Computed values

| Crystal | Symmetry | Method | Computed band-gap energy [eV] |
|---|---|---|---|
| Hg3MgS3Se | Pm, no. 6 | HSE06@PBE | 0.8 |
| TiGeSi | Fdd2, no. 43 | DFT (PBE) | 0.0 |